DFT results

- O vacancy with added N near the interface of orthorhombic Hf0.5Zr0.5O2(100) on amorphous SiO2, 0.7 Å beyond interface 1, inside orthorhombic Hf0.5Zr0.5O2: TASK (remark: one site in one model; a metastable level in HSE06; includes a wider rearrangement of the stack; the same calculation in HSE06 missed its lab check) E(+3/+2) − E_v, orthorhombic Hf0.5Zr0.5O2 1.77 eV, E(+2/+1) − E_v, orthorhombic Hf0.5Zr0.5O2 1.71 eV, E(+1/0) − E_v, orthorhombic Hf0.5Zr0.5O2 1.80 eV